Simulation summary

r2SCAN gives Hg₅SSeTe₃ [R3m] (under biaxial strain of -1.6% in the (0001) plane) a strain component in the direction normal to (0001) of 1.377 %.
TM predicts that the Ta-Cr compound TaCr₈ [I4/mmm] (remark: doubtful: it includes the strain energy of another functional's geometry) has a ΔEf of 0.1 eV per atom.